At the DFT-LDA level, a sheet of HfSn2S6 in P-31m (3 layers) shows an ionization potential of 6.94 eV.

At the HSE12s level, the (010) surface of TiTaO4 in P21/c (9.4 Å film) shows an ionization potential of 6.37 eV.